{"compound": "Pnnm OsP2(010) on P63/mmc MoSe2(0001)", "method": "r2SCAN+rVV10 with HSE06 band edges", "valence offset (film less substrate) [eV]": -0.66, "conduction offset (film less substrate) [eV]": -0.68}
{"compound": "zinc-blende AgI(110)/chalcopyrite AgInTe2(110) heterostructure", "method": "r2SCAN+rVV10 with HSE06 band edges", "remark": "not checked against measurements", "valence offset (film less substrate) [eV]": -0.61, "conduction offset (film less substrate) [eV]": 0.87}
{"compound": "tetragonal ZnSnP2(110)/tetragonal CuGaSe2(110) heterostructure", "method": "r2SCAN+rVV10 with HSE06 band edges", "remark": "not checked against measurements", "valence offset (film less substrate) [eV]": -0.01, "conduction offset (film less substrate) [eV]": 0.34}
{"compound": "tetragonal Ba2ZnN2(001)/orthorhombic Mg2SiO4(101) heterostructure", "method": "r2SCAN+rVV10 with HSE06 band edges", "valence offset (film less substrate) [eV]": 4.10, "conduction offset (film less substrate) [eV]": -1.50}
{"compound": "F-43m AlP(110) on Pm-3m SrTiO3(110)", "method": "r2SCAN+rVV10 with HSE06 band edges", "valence offset (film less substrate) [eV]": 2.91, "conduction offset (film less substrate) [eV]": 1.84}
{"compound": "R-3m Sr3P2O8(0001) on C2/c CaAl4O7(100)", "method": "r2SCAN+rVV10 with HSE06 band edges", "valence offset (film less substrate) [eV]": 0.44, "conduction offset (film less substrate) [eV]": 2.10}
{"compound": "cubic Rb3AuO(110)/rhombohedral KNdTe2(10-14) heterostructure", "method": "r2SCAN+rVV10 with HSE06 band edges", "remark": "4f levels left out", "valence offset (film less substrate) [eV]": 0.42, "conduction offset (film less substrate) [eV]": -0.19}
{"compound": "monoclinic LaTaO4(100)/cubic perovskite KTaO3(110) heterostructure", "method": "r2SCAN+rVV10 with HSE06 band edges", "valence offset (film less substrate) [eV]": 1.07, "conduction offset (film less substrate) [eV]": 2.64}
{"compound": "Pna21 MgSiN2(100) on I41/a SrAu2O4(100)", "method": "r2SCAN+rVV10 with HSE06 band edges", "valence offset (film less substrate) [eV]": 1.25, "conduction offset (film less substrate) [eV]": 3.71}
{"compound": "triclinic CaGe2O5(10-1)/orthorhombic GeS(001) heterostructure", "method": "r2SCAN+rVV10 with HSE06 band edges", "valence offset (film less substrate) [eV]": -2.26, "conduction offset (film less substrate) [eV]": 0.72}
{"compound": "P-4m2 HgCdTe2(001) [zincblende (100)] on F-43m BAs(100)", "method": "r2SCAN+rVV10 with HSE06 band edges", "valence offset (film less substrate) [eV]": -0.42, "conduction offset (film less substrate) [eV]": -1.74}
{"compound": "chalcopyrite AgGaTe2(103)/chalcopyrite CuInTe2(103) heterostructure, coincidence cell 2", "method": "HSE06 hybrid DFT", "remark": "not checked against measurements", "valence offset (film less substrate) [eV]": -0.20, "conduction offset (film less substrate) [eV]": 0.04}
{"compound": "hexagonal BaNiO3(10-10)/cubic MgAl2O4(111) heterostructure", "method": "r2SCAN+rVV10 with HSE06 band edges", "valence offset (film less substrate) [eV]": -1.03, "conduction offset (film less substrate) [eV]": -5.10}
{"compound": "γ-Ca2GeO4(100)/Nowotny–Juza LiZnN(100) heterostructure", "method": "r2SCAN+rVV10 with HSE06 band edges", "valence offset (film less substrate) [eV]": -3.57, "conduction offset (film less substrate) [eV]": -0.02}
{"compound": "6H SiC(0001)B/orthorhombic MgB7(001) heterostructure", "method": "r2SCAN+rVV10 with HSE06 band edges", "valence offset (film less substrate) [eV]": -0.21, "conduction offset (film less substrate) [eV]": 0.55}
{"compound": "cubic AlP(100)/tetragonal SrWO4(001) heterostructure", "method": "r2SCAN+rVV10 with HSE06 band edges", "valence offset (film less substrate) [eV]": 3.77, "conduction offset (film less substrate) [eV]": 0.09}
{"compound": "rhombohedral ZnPdF6(01-12)/rhombohedral CdCN2(01-12) heterostructure", "method": "r2SCAN+rVV10 with HSE06 band edges", "valence offset (film less substrate) [eV]": -3.06, "conduction offset (film less substrate) [eV]": -2.75}
{"compound": "zircon-type ZrSiO4(110)/rhombohedral RbHoS2(10-14) heterostructure", "method": "r2SCAN+rVV10 with HSE06 band edges", "remark": "4f levels left out", "valence offset (film less substrate) [eV]": -3.13, "conduction offset (film less substrate) [eV]": 0.20}
{"compound": "Fmmm Cs2P3(001) on P2/c ZnWO4(010)", "method": "r2SCAN+rVV10 with HSE06 band edges", "valence offset (film less substrate) [eV]": 3.91, "conduction offset (film less substrate) [eV]": 0.95}
{"compound": "I-42d CdSnP2(100) on I-42d CuAlTe2(001), fit 2", "method": "r2SCAN+rVV10 with HSE06 band edges", "remark": "not checked against measurements", "valence offset (film less substrate) [eV]": -0.57, "conduction offset (film less substrate) [eV]": -1.48}
{"compound": "monoclinic ZrO2(11-1)/tetragonal Sr3SiO5(101) heterostructure", "method": "r2SCAN+rVV10 with HSE06 band edges", "valence offset (film less substrate) [eV]": -0.27, "conduction offset (film less substrate) [eV]": -0.68}
{"compound": "cubic SiC2N4(100)/tetragonal BaHI(001) heterostructure", "method": "r2SCAN+rVV10 with HSE06 band edges", "valence offset (film less substrate) [eV]": -1.12, "conduction offset (film less substrate) [eV]": 0.95}
{"compound": "hexagonal WS2(0001)/hexagonal AlN(0001)A heterostructure", "method": "r2SCAN+rVV10 with HSE06 band edges", "valence offset (film less substrate) [eV]": 0.75, "conduction offset (film less substrate) [eV]": -3.39}
{"compound": "tetragonal AlInP2(112) [zincblende (110)]/cubic AlAs(110) heterostructure", "method": "r2SCAN+rVV10 with dielectric-dependent hybrid r2SCAN band edges", "remark": "not checked against measurements", "valence offset (film less substrate) [eV]": -0.05, "conduction offset (film less substrate) [eV]": 0.08}